First-principles data

When a neutral Bi atom on Si's site in clean Si(001)-2×1, with its top layer of P (2.36 nm² cell) is calculated with HSE06-D3(BJ)//r2SCAN+rVV10 (remark: r2SCAN+rVV10 missed its lab check; includes a rearrangement of the surface; its electronic state is in doubt), the segregation energy from layer 9 to layer 3 (beneath a dimer row), negative if favorable is 0.31 eV.
When a neutral Pb atom on Ge's site in clean Ge(001)-2×1 (1.28 nm² cell) is calculated with RPBE//r2SCAN+rVV10 (remark: r2SCAN+rVV10 missed its lab check; includes a rearrangement of the surface), the segregation energy from layer 9 to layer 3 (beneath a dimer row), negative if favorable is -0.29 eV and the E$_{seg}$, 9th → 4th layer, under a dimer row (negative if favorable) is -0.09 eV.
When a neutral S atom on Si's site in clean Si(001)-(2×1) with its surface layer replaced by P (2.36 nm² cell) is calculated with r2SCAN+rVV10 (remark: this method missed its lab check; may include the trapping of the dopant's carrier), the segregation energy from layer 9 to layer 3 (beneath a dimer row), negative if favorable is -0.26 eV, the E$_{seg}$, 9th → 4th layer, under a dimer row (negative if favorable) is -0.09 eV and the segregation energy from layer 9 to layer 6, negative if favorable is -0.03 eV.
We ran RPBE//r2SCAN+rVV10 on a neutral Te atom on Si's site in clean strained Si(001)-(2×1), ε$_∥$ = −3.0% (2.22 nm² cell) (remark: r2SCAN+rVV10 missed its lab check; includes a rearrangement of the surface; its electronic state is in doubt; may include the trapping of the dopant's carrier) and found that its segregation energy from layer 9 to layer 3 (beneath a dimer row), negative if favorable is -0.80 eV.